[rev-vdW-DF2] 2L-PtS2 (antiparallel, AbC AcB → AbC BaC sliding), out-of-plane pressure of 4 GPa, stacking labeled bottom to top, anions in uppercase (remark: not checked against measurements; this method probably binds layers somewhat too strongly): barrier to relative in-plane translation of the layers = 57.53 meV per unit cell, sliding energy barrier per unit area = 5.282 meV Å⁻²
[r²SCAN+rVV10] bilayer of WSiGeN4 (N-Si-N-W-N-Ge-N from the bottom) sliding from AbBcBbA BcCaCcB to AbBcBbA CaAbAaC stacking, site order: bottom to top, uppercase = anion (remark: not checked against measurements): sliding barrier (out of AbBcBbA BcCaCcB stacking) = 12.60 meV per unit cell, peak interlayer shear stress (out of AbBcBbA CaAbAaC stacking) = 667 MPa
[rev-vdW-DF2] bilayer of WSSe (Se-W-S from the bottom) on WSSe (S-W-Se from the bottom) sliding from AbA BcB to AbA CaC stacking, out-of-plane pressure of 1 GPa, stacking labeled bottom to top, anions in uppercase (remark: not checked against measurements; sensitive to the choice of valence shells): barrier to relative in-plane translation of the layers = 20.45 meV per unit cell, sliding energy barrier per unit area = 2.259 meV Å⁻², max. interlayer shear stress = 610 MPa
[r²SCAN+rVV10] a parallel bilayer of H-WTe2 on PtS2 sliding from AbC AbA to AbC BcB stacking, sites lettered from the bottom, anions in capitals, strained to a common lattice (remark: not checked against measurements): sliding barrier (out of AbC BcB stacking) = 27.54 meV per unit cell, sliding barrier per area (out of AbC BcB stacking) = 2.547 meV/Å², sliding barrier (out of AbC AbA stacking) = 10.57 meV per unit cell, peak interlayer shear stress (out of AbC BcB stacking) = 531 MPa